Computed values

At the harmonic transition-state theory on r²SCAN+rVV10//rev-vdW-DF2 level, dissociation of adsorbed Rh(cyclo[C(CH2)CHCHCHCH]) into Rh* and cyclo[C(CH2)CHCHCHCH]* on Rh(100) (remark: the same calculation in rev-vdW-DF2 missed its lab check on barriers; an adsorbate's ring lies on the surface, and has nearly left its metal) shows a log10(k1/s⁻¹), forward step, T = 200 °C of 5.6, a log10(k1/s⁻¹), forward step, T = 300 °C of 6.8 and a log10(k1/s⁻¹), forward step, T = 400 °C of 7.6. According to harmonic transition-state theory on r²SCAN+rVV10//rev-vdW-DF2, the reaction IrCl(CO)3* → Ir(CO)3* + Cl* on Ir(111) precovered with 7.8 O per nm² (1.03 nm² cell) (remark: the same calculation in rev-vdW-DF2 missed its lab check on clean surfaces' barriers; may be too fast, as any rise to the separated fragments isn't counted) has a log10(k1/s⁻¹), forward step, T = 200 °C of 3.8, a log10(k1/s⁻¹), forward step, T = 300 °C of 5.3, a log10(k1/s⁻¹), forward step, T = 400 °C of 6.4 and a log10 of the unblocked reaction probability per gas-surface encounter at 300 °C (no blocking by the layer) of 0.0. According to harmonic transition-state theory on rev-vdW-DF2, the reaction MoCp(CO)2(NO)* → MoCp(CO)2* + NO* on Mo(110) precovered with 4.6 NH per nm² (surface cell area 1.75 nm²) (remark: this method missed its lab check on clean surfaces' barriers; an adsorbed state may be short-lived; the saddle has no imaginary mode on a rigid slab; a lower path, on which other bonds change too, may exist; may be too fast, as any rise to the separated fragments isn't counted) has a log10(k1/s⁻¹), forward step, T = 200 °C of 4.4, a log10(k1/s⁻¹), forward step, T = 300 °C of 5.8 and a log10(k1/s⁻¹), forward step, T = 400 °C of 6.8. At the harmonic transition-state theory on rev-vdW-DF2 level, (CH3)2NNH2* → CH3N(CH2)NH2* + H* on Ru(0001) precovered with 2.0 CH2CHCHCH2/nm² (surface cell area 1.02 nm²) (remark: this method missed its lab check on clean surfaces' barriers; may be too fast, as any rise to the separated fragments isn't counted) shows a log10(k1/s⁻¹), forward step, T = 200 °C of 7.9, a log10(k1/s⁻¹), forward step, T = 300 °C of 8.7 and a log10(k1/s⁻¹), forward step, T = 400 °C of 9.3.